polar orthorhombic (Pca2_1) HfO2, Ca on 3.12% of cation sites, compensating O vacancies on 1.56% of O sites, uncompensated O vacancies on 1.56% of O sites, σ = 0, Hf31CaO62 SQS (one configuration), monodomain, direction 1 = longest axis, direction 3 = +P defined from the fluorite structure / r2SCAN (remark: not checked against measurements) / piezoelectric strain constant d33 -1.8 pm/V / piezoelectric strain constant d31 -2.8 pm/V / piezoelectric strain constant d32 -1.8 pm/V / piezoelectric strain constant d15 -2.8 pm/V / piezoelectric strain constant d24 6.8 pm/V / d33,f (clamped film, along c) -3.17 pm/V
Hf0.25Zr0.75O2 (polar orthorhombic Pca2₁) doped with Ca on 6.25% of the cation sublattice and charge-balanced by vacancies on 3.12% of O sites, σ = 0, Zr23Hf7Ca2O62 SQS (one configuration), monodomain, direction 1 = longest axis, direction 3 = +P defined from the fluorite structure / LDA (remark: not checked against measurements) / piezoelectric strain constant d33 -2.9 pm/V / piezoelectric strain constant d31 1.7 pm/V / piezoelectric strain constant d32 -3.9 pm/V / piezoelectric strain constant d15 -0.5 pm/V / piezoelectric strain constant d24 8.6 pm/V / d33,f (clamped film, along c) -3.69 pm/V
wz-Zn0.67Mg0.33O with Ge and compensating vacancies on 4.17% and 4.17% of the cation lattice sites, respectively, cell and ions relaxed to zero stress, one Zn28Mg16Ge2O48 SQS cell, single ferroelectric domain / HSE06 (remark: the same calculation in r2SCAN+rVV10 missed its lab check) / piezoelectric strain constant d33 14.8 pm/V / piezoelectric strain constant d31 -6.0 pm/V / piezoelectric strain constant d15 -8.5 pm/V / d33,f (clamped film, along c) 8.50 pm/V
Hf0.75Zr0.25O2 (polar orthorhombic Pca2₁) doped with Ca on 3.12% of the cation sublattice and charge-balanced by vacancies on 1.56% of O sites, σ = 0, Hf23Zr8CaO63 SQS (one configuration), monodomain, direction 1 = longest axis, direction 3 = +P defined from the fluorite structure / r²SCAN+rVV10 (remark: not checked against measurements) / piezoelectric strain constant d33 -2.1 pm/V / piezoelectric strain constant d31 -1.7 pm/V / piezoelectric strain constant d32 -2.5 pm/V / piezoelectric strain constant d15 -2.2 pm/V / piezoelectric strain constant d24 6.7 pm/V / d33,f (clamped film, along c) -3.49 pm/V
Hf0.25Zr0.75O2 (polar orthorhombic Pca2₁) doped with Gd on 6.25% of the cation sublattice and charge-balanced by vacancies on 1.56% of O sites, σ = 0, Zr23Hf7Gd2O63 SQS (one configuration), monodomain, direction 1 = longest axis, direction 3 = +P defined from the fluorite structure / r2SCAN (remark: not checked against measurements) / piezoelectric strain constant d33 -1.9 pm/V / piezoelectric strain constant d31 -3.0 pm/V / piezoelectric strain constant d32 -2.9 pm/V / piezoelectric strain constant d15 -3.5 pm/V / piezoelectric strain constant d24 8.0 pm/V / d33,f (clamped film, along c) -3.77 pm/V
polar orthorhombic (Pca21) Hf0.5Zr0.5O2 with Ba on 6.25% of the cation sites and W on 6.25% of the cation sites, stress-free, one quasi-random Hf14Zr14Ba2W2O64 cell, single domain, axis 1 the long one and 3 along the polarization as counted from fluorite / HSE06 (remark: not checked against measurements; uncertain, as one strain is very soft) / piezoelectric strain constant d33 -3.5 pm/V / piezoelectric strain constant d31 -20.6 pm/V / piezoelectric strain constant d32 -1.0 pm/V / piezoelectric strain constant d15 -13.6 pm/V / piezoelectric strain constant d24 7.1 pm/V
polar orthorhombic ZrO2 (space group Pca2_1) with 6.25% of the cations replaced by Sc and 3.12% of the anions replaced by Cl, σ = 0, Zr30Sc2O62Cl2 SQS (one configuration), monodomain, direction 1 = longest axis, direction 3 = +P defined from the fluorite structure / LDA (remark: not checked against measurements) / piezoelectric strain constant d33 -4.1 pm/V / piezoelectric strain constant d31 -1.0 pm/V / piezoelectric strain constant d32 -3.0 pm/V / piezoelectric strain constant d15 -2.5 pm/V / piezoelectric strain constant d24 8.4 pm/V / d33,f (clamped film, along c) -5.51 pm/V
Hf0.75Zr0.25O2 (polar orthorhombic Pca2₁) doped with Mg on 3.12% of the cation sublattice and charge-balanced by vacancies on 1.56% of O sites, σ = 0, Hf23Zr8MgO63 SQS (one configuration), monodomain, direction 1 = longest axis, direction 3 = +P defined from the fluorite structure / HSE06 (remark: not checked against measurements) / piezoelectric strain constant d33 -1.4 pm/V / piezoelectric strain constant d31 -3.9 pm/V / piezoelectric strain constant d32 -1.9 pm/V / piezoelectric strain constant d15 -3.8 pm/V / piezoelectric strain constant d24 5.9 pm/V / d33,f (clamped film, along c) -2.95 pm/V
polar orthorhombic (Pca21) Hf0.25Zr0.75O2 with Ti on 3.12% of the cation sites, σ = 0, Zr24Hf7TiO64 SQS (one configuration), monodomain, direction 1 = longest axis, direction 3 = +P defined from the fluorite structure / PBEsol (remark: not checked against measurements) / piezoelectric strain constant d33 -2.5 pm/V / piezoelectric strain constant d31 -3.7 pm/V / piezoelectric strain constant d32 -2.9 pm/V / piezoelectric strain constant d15 -4.3 pm/V / piezoelectric strain constant d24 9.2 pm/V / d33,f (clamped film, along c) -4.51 pm/V